Relaxed structures from a DFT study of these cases:
- the reaction Ca(HCOO)* + HCOOH(g) → Ca(HCOO)2* + H* (on O) at a top Ca atom (originally bonded to 5 O) on bare CaO(100)
- the reaction Ca(HCOO)2* + 2 H* (on O) → Ca vacancy holding 2 H + Ca(HCOO)2(g) at a top Ca atom (originally bonded to 5 O) on bare CaO(100)
- the reaction Ca* + 2 HCOOH(g) → Ca vacancy holding 2 H + Ca(HCOO)2(g) at a top Ca atom (originally bonded to 5 O) on bare CaO(100)
- the etch reaction CaO(s) + 2 HCOOH(g) → Ca(HCOO)2(g) + H2O(g) of bulk CaO (Fm-3m)
- a top Ca atom (originally bonded to 5 O) carrying 1 HCOO (the surface has 1 H on its O atoms) on bare CaO(100)
- a top Ca atom (originally bonded to 5 O) carrying 2 HCOO (the surface has 2 H on its O atoms) on bare CaO(100)

They can include metastable forms and reference structures, such as a clean host or a free molecule. Learned potentials proposed many of the starting structures, and made any amorphous part.

A slab (C2Ca48H4O52), relaxed in r2SCAN+rVV10 with the first 24 atoms held:
106
Lattice="12.1866 0 0 4.6871 11.2492 0 0 0 27.5" pbc="T T F"
O 0 0.001 6.023
Ca 9.844 0.47 6
O 7.499 0.938 6.024
Ca 5.157 1.407 6
O 2.812 1.876 6.024
Ca 12.656 2.345 6
O 10.311 2.813 6.023
Ca 7.969 3.282 6
O 5.623 3.75 6.023
Ca 3.282 4.218 6.001
O 13.123 4.688 6.023
Ca 10.781 5.157 6.001
O 8.436 5.625 6.024
Ca 6.093 6.094 6
O 3.749 6.563 6.024
Ca 13.593 7.032 6
O 11.249 7.5 6.023
Ca 8.906 7.969 6
O 6.562 8.437 6.024
Ca 4.219 8.906 6.001
O 14.061 9.375 6.024
Ca 11.718 9.844 6
O 9.374 10.313 6.023
Ca 7.031 10.781 6
O 5.161 1.415 8.342
O 6.095 6.09 8.344
O 8.909 7.968 8.319
O 4.215 8.907 8.345
O 7.028 10.784 8.342
O 9.842 0.472 8.353
Ca 7.5 0.938 8.368
Ca 2.812 1.872 8.362
O 12.652 2.348 8.351
Ca 10.313 2.812 8.371
O 7.972 3.282 8.368
Ca 5.628 3.756 8.364
O 3.279 4.22 8.352
Ca 13.121 4.691 8.369
O 10.779 5.152 8.375
Ca 8.434 5.628 8.363
Ca 3.751 6.566 8.368
O 13.59 7.027 8.35
Ca 11.25 7.497 8.364
Ca 6.559 8.436 8.359
Ca 14.064 9.37 8.366
O 11.721 9.842 8.35
Ca 9.373 10.316 8.355
Ca 4.687 11.247 8.363
Ca 5.16 1.414 10.74
Ca 3.289 4.225 10.732
Ca 8.895 7.962 10.713
O 6.549 8.444 10.745
Ca 11.708 9.819 10.739
O 9.382 10.343 10.729
Ca 7.029 10.761 10.743
O 12.185 -0.001 10.768
Ca 9.843 0.459 10.752
O 7.505 0.942 10.784
O 2.814 1.88 10.762
Ca 12.657 2.341 10.752
O 10.307 2.821 10.808
Ca 7.983 3.312 10.758
O 5.634 3.75 10.781
O 13.112 4.686 10.797
Ca 10.75 5.165 10.768
O 8.449 5.613 10.782
Ca 6.12 6.111 10.769
O 3.742 6.56 10.768
Ca 13.576 7.031 10.77
O 11.254 7.479 10.777
Ca 4.236 8.895 10.756
O 14.057 9.369 10.771
O 8.921 8.081 12.901
O 9.84 0.431 13.086
Ca 7.468 0.828 13.107
O 5.164 1.419 13.08
Ca 2.811 1.849 13.11
O 12.683 2.336 13.077
O 7.945 3.186 13.11
Ca 5.537 3.772 13.12
O 3.286 4.214 13.08
Ca 13.237 4.675 13.121
O 6.057 6.077 13.057
Ca 3.77 6.591 13.121
O 13.584 7.015 13.106
O 4.223 8.906 13.094
Ca 14.079 9.352 13.122
O 11.716 9.841 13.088
Ca 9.343 10.324 13.074
O 7.025 10.793 13.082
Ca 4.711 11.208 13.117
Ca 10.405 2.655 13.215
O 10.81 5.139 13.166
Ca 11.209 7.602 13.228
Ca 6.586 8.461 13.255
Ca 8.316 5.911 13.44
H 8.021 3.499 14.041
H 10.693 5.079 14.127
O 9.876 6.907 15.263
O 7.725 7.53 15.324
O 10.125 3.455 15.436
O 8.102 4.414 15.453
C 8.897 7.534 15.763
C 9.155 4.004 16.013
H 9.102 8.139 16.671
H 9.225 4.14 17.108

A slab (C2Ca48H4O52), relaxed in r2SCAN+rVV10 with the first 24 atoms held:
106
Lattice="12.1866 0 0 4.6871 11.2492 0 0 0 27.5" pbc="T T F"
O 0 0.001 6.023
Ca 9.844 0.47 6
O 7.499 0.938 6.024
Ca 5.157 1.407 6
O 2.812 1.876 6.024
Ca 12.656 2.345 6
O 10.311 2.813 6.023
Ca 7.969 3.282 6
O 5.623 3.75 6.023
Ca 3.282 4.218 6.001
O 13.123 4.688 6.023
Ca 10.781 5.157 6.001
O 8.436 5.625 6.024
Ca 6.093 6.094 6
O 3.749 6.563 6.024
Ca 13.593 7.032 6
O 11.249 7.5 6.023
Ca 8.906 7.969 6
O 6.562 8.437 6.024
Ca 4.219 8.906 6.001
O 14.061 9.375 6.024
Ca 11.718 9.844 6
O 9.374 10.313 6.023
Ca 7.031 10.781 6
O 9.843 0.469 8.346
O 5.158 1.417 8.348
O 12.655 2.343 8.348
O 10.777 5.155 8.341
O 8.903 7.969 8.322
O 11.721 9.844 8.344
O 7.028 10.78 8.347
Ca 12.184 -0.001 8.365
Ca 7.503 0.934 8.365
Ca 2.808 1.876 8.364
Ca 10.315 2.814 8.366
O 7.963 3.285 8.359
Ca 5.622 3.753 8.367
O 3.285 4.221 8.354
Ca 13.118 4.688 8.367
Ca 8.443 5.628 8.362
O 6.093 6.091 8.379
Ca 3.748 6.564 8.372
O 13.598 7.028 8.35
Ca 11.251 7.495 8.359
Ca 6.561 8.439 8.364
O 4.22 8.902 8.351
Ca 14.065 9.374 8.367
Ca 9.376 10.314 8.355
Ca 5.159 1.402 10.738
Ca 7.99 3.303 10.736
O 11.262 7.499 10.747
Ca 8.913 7.961 10.718
Ca 11.714 9.814 10.741
O 9.38 10.341 10.733
Ca 7.03 10.776 10.742
Ca 9.846 0.479 10.756
O 7.499 0.938 10.776
O 2.812 1.877 10.768
Ca 12.639 2.348 10.754
O 10.301 2.809 10.769
O 5.626 3.768 10.815
Ca 3.267 4.221 10.751
O 13.13 4.685 10.768
Ca 10.76 5.16 10.774
O 8.415 5.623 10.786
Ca 6.125 6.101 10.76
O 3.766 6.553 10.805
Ca 13.561 7.031 10.753
O 6.55 8.422 10.779
Ca 4.23 8.9 10.765
O 14.064 9.367 10.768
O 4.69 11.245 10.769
O 8.935 8.066 12.917
O 7.919 3.183 13.031
O 10.809 5.152 13.044
O 9.842 0.442 13.075
Ca 7.507 0.825 13.105
O 5.16 1.403 13.087
Ca 2.775 1.854 13.117
O 12.668 2.33 13.085
Ca 5.508 3.654 13.134
O 3.281 4.221 13.098
Ca 13.099 4.687 13.127
Ca 3.639 6.593 13.123
O 13.584 7.033 13.098
O 4.227 8.885 13.099
Ca 14.068 9.372 13.116
O 11.727 9.834 13.086
Ca 9.383 10.315 13.08
O 7.03 10.801 13.081
Ca 16.859 11.239 13.123
O 6.046 6.038 13.236
Ca 11.233 7.518 13.233
Ca 6.626 8.547 13.214
Ca 10.392 2.789 13.259
Ca 8.637 5.81 13.393
H 7.913 3.494 13.965
H 6.271 6.171 14.171
O 7.424 7.473 15.244
O 7.761 4.406 15.34
O 9.596 6.926 15.376
O 9.639 3.196 15.496
C 8.574 7.534 15.767
C 8.728 3.891 15.987
H 8.679 8.196 16.652
H 8.746 4.079 17.076

A slab (C2Ca48H4O52), relaxed in r2SCAN+rVV10 with the first 24 atoms held:
106
Lattice="12.1866 0 0 4.6871 11.2492 0 0 0 27.5" pbc="T T F"
O 0 0.001 6.023
Ca 9.844 0.47 6
O 7.499 0.938 6.024
Ca 5.157 1.407 6
O 2.812 1.876 6.024
Ca 12.656 2.345 6
O 10.311 2.813 6.023
Ca 7.969 3.282 6
O 5.623 3.75 6.023
Ca 3.282 4.218 6.001
O 13.123 4.688 6.023
Ca 10.781 5.157 6.001
O 8.436 5.625 6.024
Ca 6.093 6.094 6
O 3.749 6.563 6.024
Ca 13.593 7.032 6
O 11.249 7.5 6.023
Ca 8.906 7.969 6
O 6.562 8.437 6.024
Ca 4.219 8.906 6.001
O 14.061 9.375 6.024
Ca 11.718 9.844 6
O 9.374 10.313 6.023
Ca 7.031 10.781 6
O 5.161 1.412 8.347
O 3.28 4.218 8.349
O 10.784 5.15 8.341
O 6.09 6.092 8.34
O 8.907 7.974 8.316
O 7.025 10.784 8.35
O 9.842 0.47 8.384
Ca 7.495 0.937 8.369
Ca 2.81 1.875 8.362
O 12.65 2.34 8.353
Ca 10.315 2.824 8.369
O 7.97 3.271 8.362
Ca 5.626 3.761 8.364
Ca 13.118 4.692 8.366
Ca 8.437 5.628 8.354
Ca 3.756 6.565 8.371
O 13.597 7.035 8.352
Ca 11.248 7.495 8.359
Ca 6.559 8.431 8.363
O 4.212 8.912 8.353
Ca 14.063 9.367 8.37
O 11.725 9.848 8.353
Ca 9.374 10.309 8.357
Ca 4.691 11.245 8.367
Ca 9.841 0.475 10.734
Ca 5.143 1.413 10.732
Ca 7.981 3.326 10.745
Ca 3.277 4.232 10.735
O 8.439 5.607 10.705
O 11.264 7.499 10.744
Ca 8.899 7.94 10.717
O 9.381 10.339 10.739
Ca 7.041 10.75 10.747
O 12.165 0.003 10.805
O 7.516 0.937 10.815
O 2.811 1.874 10.764
Ca 12.659 2.35 10.752
O 10.298 2.788 10.807
O 5.629 3.744 10.777
O 13.127 4.685 10.768
Ca 10.747 5.195 10.778
Ca 6.144 6.106 10.783
O 3.746 6.564 10.775
Ca 13.571 7.019 10.756
O 6.549 8.442 10.751
Ca 4.24 8.889 10.773
O 14.064 9.396 10.81
Ca 11.701 9.802 10.756
O 8.918 8.053 12.908
Ca 7.347 0.849 13.103
O 5.146 1.414 13.082
Ca 2.814 1.879 13.112
O 12.667 2.325 13.081
O 7.905 3.178 13.086
Ca 5.537 3.796 13.101
O 3.275 4.22 13.08
Ca 13.149 4.72 13.122
O 10.803 5.156 13.066
O 6.083 6.059 13.078
Ca 3.777 6.566 13.123
O 13.604 7.017 13.101
O 4.208 8.918 13.113
Ca 14.04 9.244 13.128
O 11.73 9.844 13.104
Ca 9.336 10.281 13.086
O 7.038 10.786 13.091
Ca 4.807 11.203 13.124
Ca 10.447 2.941 13.173
O 9.834 0.425 13.28
Ca 11.186 7.488 13.275
Ca 6.609 8.391 13.272
Ca 8.482 5.871 13.563
H 8.06 3.43 14.023
H 9.813 0.721 14.203
O 9.761 2.404 15.416
O 9.885 7.119 15.358
O 7.683 7.519 15.353
O 8.46 4.227 15.471
C 8.842 7.642 15.827
C 9.182 3.352 16.012
H 8.952 8.263 16.741
H 9.315 3.418 17.108

A slab (C2Ca48H4O52), relaxed in r2SCAN+rVV10 with the first 24 atoms held:
106
Lattice="12.1866 0 0 4.6871 11.2492 0 0 0 27.5" pbc="T T F"
O 0 0.001 6.023
Ca 9.844 0.47 6
O 7.499 0.938 6.024
Ca 5.157 1.407 6
O 2.812 1.876 6.024
Ca 12.656 2.345 6
O 10.311 2.813 6.023
Ca 7.969 3.282 6
O 5.623 3.75 6.023
Ca 3.282 4.218 6.001
O 13.123 4.688 6.023
Ca 10.781 5.157 6.001
O 8.436 5.625 6.024
Ca 6.093 6.094 6
O 3.749 6.563 6.024
Ca 13.593 7.032 6
O 11.249 7.5 6.023
Ca 8.906 7.969 6
O 6.562 8.437 6.024
Ca 4.219 8.906 6.001
O 14.061 9.375 6.024
Ca 11.718 9.844 6
O 9.374 10.313 6.023
Ca 7.031 10.781 6
O 12.654 2.341 8.348
O 3.29 4.213 8.34
O 10.776 5.157 8.323
O 6.098 6.094 8.323
O 13.584 7.038 8.34
O 4.22 8.91 8.349
Ca 0 0.001 8.366
O 9.841 0.471 8.352
Ca 7.501 0.934 8.374
O 5.161 1.404 8.356
Ca 2.813 1.87 8.367
Ca 10.314 2.81 8.365
O 7.97 3.284 8.376
Ca 5.626 3.751 8.361
Ca 13.127 4.686 8.356
Ca 8.437 5.625 8.361
Ca 3.747 6.565 8.356
Ca 11.248 7.5 8.361
O 8.904 7.967 8.377
Ca 6.56 8.441 8.366
Ca 14.061 9.38 8.367
O 11.713 9.847 8.356
Ca 9.373 10.317 8.374
O 7.033 10.78 8.352
Ca 12.654 2.347 10.745
Ca 3.297 4.221 10.731
O 13.156 4.678 10.725
Ca 10.768 5.157 10.727
Ca 6.106 6.094 10.728
O 3.717 6.572 10.724
Ca 13.578 7.03 10.732
Ca 4.22 8.904 10.745
O 0 0.001 10.774
Ca 9.848 0.484 10.773
O 7.502 0.949 10.802
Ca 5.165 1.436 10.765
O 2.818 1.872 10.772
O 10.294 2.805 10.779
Ca 7.976 3.302 10.751
O 5.649 3.738 10.774
O 8.437 5.625 10.812
O 11.226 7.514 10.775
Ca 8.898 7.949 10.751
O 6.58 8.446 10.78
O 14.056 9.379 10.772
Ca 11.709 9.816 10.765
O 9.373 10.302 10.802
Ca 7.026 10.767 10.773
O 10.896 5.131 12.912
O 5.975 6.121 12.913
Ca 0.001 0 13.126
O 9.837 0.477 13.109
Ca 7.499 0.83 13.12
O 5.172 1.424 13.106
Ca 2.802 1.883 13.121
O 12.681 2.334 13.088
O 3.272 4.218 13.075
Ca 13.154 4.683 13.066
Ca 3.719 6.568 13.066
O 13.601 7.033 13.075
O 4.193 8.917 13.088
Ca 14.071 9.369 13.12
O 11.702 9.828 13.107
Ca 9.375 10.422 13.12
O 7.036 10.773 13.109
Ca 10.439 2.857 13.221
O 7.958 3.211 13.187
Ca 5.534 3.844 13.22
Ca 11.34 7.408 13.219
O 8.916 8.039 13.187
Ca 6.435 8.392 13.221
Ca 8.44 5.625 13.388
H 7.992 3.365 14.145
H 8.88 7.886 14.145
O 9.691 4.223 15.228
O 6.757 4.826 15.225
O 10.118 6.423 15.226
O 7.185 7.025 15.227
C 10.27 5.252 15.661
C 6.603 5.997 15.658
H 10.98 5.115 16.503
H 5.889 6.136 16.496
